Within harmonic transition-state theory on optB88-vdW//rev-vdW-DF2, the Al(CH₃)₂* fragmentation step giving Al(CH₃)* + CH₃* on an Cu(111) slab (remark: the same calculation in rev-vdW-DF2 missed its lab check on barriers) is found to have a log10 of the forward rate coefficient in s⁻¹ at 200 °C of 5.2, a log10 of the forward rate coefficient in s⁻¹ at 300 °C of 6.3, a log10 of the forward rate coefficient in s⁻¹ at 400 °C of 7.1 and a log10 of the reverse rate constant in s⁻¹ at 300 °C, per site at unit coverages of 10.5.